HSE12s predicts that a sheet of WMoO6 (+1.6% biaxial strain in its plane) has an electron band mass of 0.64 m_0. HSE06 gives zinc-blende beryllium selenide (space group F-43m, #216) (under biaxial strain of -2% in the (111) plane) an electron band mass of 0.33 m_0. r2SCAN gives silver hydrogen difluoride (space group P6_3/mmc, #194) (+2.4% (0001) biaxial strain, out-of-plane dimension fixed) an electron band mass of 0.58 m_0. r2SCAN+D3(BJ)-ATM gives C13H10N4Te5 (space group C2) (remark: doubtful) an electron band mass of 4.00 m_0. PBEsol gives Be1 Cu1 Ga1 Se3 (space group Cc, #9) an electron band mass of 0.12 m_0. rev-vdW-DF2 predicts that WOBr4 (space group I4) (-2.25% biaxial strain in the (001) plane, other dimensions held) has an electron band mass of 0.78 m_0. MVS gives γ-elemental nitrogen an electron band mass of 1.40 m_0. HSE06 gives Ag1 Cd1 S4 Sb1 (space group I-4, #82) an electron band mass of 0.30 m_0.